Simulation summary

Crystal; Symmetry; Case; Functional; Remark; Result; expt.
gamma-TaNO; -; (001) face, film 19.2 angstroms in thickness; rev-vdW-DF2; doubtful: it includes the strain energy of another functional's geometry; surface formation energy 1.4 J m-2; -
Ga; Cmce; (010) surface, 15.3 Å film; PW91; doubtful: it includes the strain energy of another functional's geometry; surface formation energy 0.8 J m-2; Ga (Cmce): mean surface energy 0.767 J/m² (283 to 293 K)
monoclinic CuAl6; #12; (100) face, film 13.3 angstroms in thickness; GGA-PBE; -; computed electronic band gap 0.0 eV; -
Re2Ni4GaAl; C2/m; (100) surface, 10.6 Å film; DFT-LDA; -; computed electronic band gap 0.0 eV; -